First-principles data

## hexagonal Al2FeSi in P6_3/mmc
PET-OMat-S (machine-learned potential) results
remark: without LO-TO splitting
highest optical phonon frequency at Γ: 403 cm-1

## tetragonal Al3Fe2Mn in P4/mmm
DFT-PBEsol results
v_t (polycrystal): 4.151 km/s
θ_D from the mean sound velocity: 602.6 K